Task: estimate the r2SCAN result for Zr3Co2Al5 (P4/mbm).
Answer: nearest-neighbour Co–Al distance 2.52 Å, nearest-neighbour Zr–Co distance 2.58 Å and nearest-neighbour Zr–Al distance 2.86 Å